cleavage of the Si–Ge bond by aqueous F⁻ in the SiH2(GeH3)-GeH3 cluster model of SiGe, 3 extra explicit H2O, [etchant] = 1 M, associative pathway by DLPNO-CCSD(T)/CBS//B3LYP-D4 plus ωB97M-V/SMD solvation (remark: this method missed its lab check; ωB97M-V's barriers for Ge and SiGe are far above those from measured etch rates) => maximum Gibbs energy rise from the reactants or any minimum to a later transition state at 25 °C 89.4 kJ/mol, lg(k/s⁻¹) per bond from Eyring theory at 25 °C and c(etchant) = 1 mol/L -2.9
aqueous-phase scission of the gallium–phosphorus bond in Ga(OH)2(H2O)-PH2 (a molecular model for GaP) by HF, alternative path (not the lowest found) with the incoming ligand adding to the metal first, 4 extra explicit waters, 1 M etchant by PBE0-D3(BJ)/SMD//B3LYP-D4 (remark: this method missed its lab check; the metal has fewer neighbors than in many solids, so may react far more easily than its film; the metal may hold too few waters; ωB97M-V's barriers on metals are below measured ones) => maximum Gibbs energy rise from the reactants or any minimum to a later transition state at 25 °C 64.6 kJ/mol